crystal & space group & case & functional & remark & result & measured \\
\hline
trigonal ordered CdS$_{0.5}$Te$_{0.5}$ & #156 & P3m1-type order, 38% pairs of dissimilar atoms & PET-MAD-S 1.6 (machine-learned potential) & - & volume 30 Å³ per atom & - \\
hexagonal ordered TiSi$_{0.5}$Sn$_{0.5}$ & #187 & - & rev-vdW-DF2 & - & density of states within about 0.2 eV of the Fermi level 0.821 states/eV per atom; mean Fermi velocity 3.915 10⁵ m/s & - \\
V3PdCu3In & P4mm & - & PET-MAD-S 1.6 (machine-learned potential) & without LO-TO splitting & highest zone-center phonon frequency 280 cm⁻¹ & - \\
Ni2Pt2GeSi3 & Pm & +1.6% uniaxial strain along [010] & PBE & doubtful: the k-mesh, or the interpolation on it, may be too coarse & density of states within about 0.2 eV of the Fermi level 0.297 states/eV per atom & - \\
InAlPSb & P3m1 & - & PET-OMat-S (machine-learned potential) & - & shear modulus (Hill average) 24.21 GPa; Young's modulus (Hill average) 62.62 GPa; elastic constant C11 82.83 GPa; elastic constant C12 32.06 GPa; elastic constant C13 31.51 GPa; elastic constant C33 100.1 GPa & - \\
monoclinic W$_{2}$Nb$_{2}$Se$_{7}$Te & #6 & - & r²SCAN+D3(BJ) & - & density of states within about 0.4 eV of the Fermi level 0.414 states/eV per atom & - \\
monoclinic PtNi$_{6}$ & #12 & spin-unpolarized & PBEsol & - & volume 11 Å³ per atom & - \\
tetragonal AgIn$_{3}$ & #123 & - & r2SCAN & - & theoretical band gap 0.0 eV & - \\
O3-sodium cobalt oxide & - & under an applied pressure of 15 GPa & PBE & - & hole mass (harmonic mean over directions) 3.497 m_e & - \\
Al$_{2}$LuO$_{6}$Y & No. 164 & under 20 GPa & PBEsol & - & lattice constant a 3.293 Å; lattice constant c 11.09 Å; density 6.595 g/cm³; mean distance to the nearest neighbour 1.872 Å; shortest distance from O to its first shell of neighbours 1.768 Å; longest distance from O to its first shell of neighbours 1.901 Å & - \\
monoclinic YLuTa$_{2}$O$_{8}$ & #5 & - & MACE-MPA-0 (machine-learned potential) & - & formation energy -3.4 eV per atom & - \\
tetragonal ordered AlP$_{0.25}$As$_{0.75}$ & #115 & - & GFN1-xTB (tight binding) & - & shear modulus (Hill average) 30.09 GPa; Young's modulus (Hill average) 78.77 GPa; elastic constant C11 116.7 GPa; elastic constant C12 33.25 GPa; elastic constant C13 55.86 GPa; elastic constant C33 94.55 GPa & - \\
tetragonal NaBiS$_{2}$ (sodium bismuth disulfide) & #123 & - & MACE-MPA-0 (machine-learned potential) & - & volume 23 Å³ per atom & - \\
Cs2Ge2Cl3Br3 & P-4m2 & at 0.5 GPa & HSE06 & - & theoretical band gap 1.3 eV & - \\
In7AlN3Sb5 & P3m1 & - & PET-OMat-S (machine-learned potential) & without LO-TO splitting & highest zone-center phonon frequency 714 cm⁻¹ & - \\
rhombohedral La$_{2}$Ag$_{4}$ZnAl & #166 & - & PET-OMAD-S (machine-learned potential) & - & volume 22 Å³ per atom & - \\
orthorhombic ordered Ge$_{0.25}$Si$_{0.75}$C & #25 & - & r²SCAN+rVV10 & - & lattice constant a 2.602 Å; lattice constant b 2.853 Å; lattice constant c 12.23 Å; density 3.749 g/cm³; mean distance to the nearest neighbour 1.868 Å; shortest distance from C to its first shell of neighbours 1.559 Å & - \\
cubic calcium zirconium trioxide & - & - & MACE-MPA-0+D3(BJ) (machine-learned potential) & - & shear modulus (Hill average) 81.49 GPa; Young's modulus (Hill average) 210.4 GPa; elastic constant C11 346.1 GPa; elastic constant C12 78.73 GPa; elastic constant C44 57.83 GPa; Poisson's ratio (Hill average) 0.291 & CaZrO3 (Pnma): Young's modulus = 180 GPa (ceramic) \\
tetragonal InGa$_{2}$AlAs$_{4}$ & #115 & -3.6% uniaxial strain parallel to [100] & HSE06@PBE & - & theoretical band gap 1.0 eV & - \\
rhombohedral CdSnSeTe & #160 & - & SevenNet-l3i5 (machine-learned potential) & - & volume 28 Å³ per atom & - \\
tetragonal ZnSn$_{3}$O$_{4}$ & #107 & -1% uniaxial strain parallel to [001] & SevenNet-l3i5+D3(BJ) (machine-learned potential) & - & volume 17 Å³ per atom & - \\
trigonal Co$_{2}$Pd$_{2}$SiGe & #156 & -2.25% uniaxial strain parallel to [0001] & PBEsol & - & volume 13 Å³ per atom & - \\
ZnMnTe2 & Pmmm & - & MACE-MPA-0 (machine-learned potential) & - & volume 24 Å³ per atom & - \\
rocksalt scandium(III) nitride & #225 & -0.8% uniaxial strain parallel to [110] & WC & - & density of states within about 0.2 eV of the Fermi level 0.029 states/eV per atom & - \\
rhombohedral TaZrCN & #160 & - & PBEsol & - & formation energy -1.2 eV per atom & - \\
orthorhombic InOH & #70 & - & HSE06 & - & theoretical smallest direct gap 3.423 eV & - \\
orthorhombic ordered Mo$_{0.25}$W$_{0.75}$S$_{2}$ & #44 & (010) plane strained biaxially by -3% & PET-MAD-S 1.6+D3(BJ) (machine-learned potential) & - & volume 17 Å³ per atom & - \\
trigonal ordered Ga$_{0.375}$Al$_{0.625}$N & #156 & P3m1-type order, 12% pairs of dissimilar atoms & r2SCAN & - & theoretical band gap 3.1 eV & - \\
GeSiP2 & P3m1 & at 0.5 GPa & GW (G₀W₀@PBE) & - & theoretical band gap 1.4 eV & - \\
tetragonal NiAl$_{7}$ & #139 & (001) plane strained biaxially by +2.4% & MEAM (force field) & - & volume 15 Å³ per atom & - \\
BaTiV2O8 & I-4m2 & at 6 GPa & LDA & - & volume 12 Å³ per atom & - \\
MgZn4S5 & R3m & -3% biaxial strain in the (0001) plane & PBEsol & - & mean electron effective mass 0.19 electron masses & - \\